Q: What does AK13 give for Ba2MnMoO6 in Fm-3m, no. 225 (remark: doubtful: the result may owe much to the strain of another method's geometry)?
A: The calculated bandgap energy is 0.00 eV.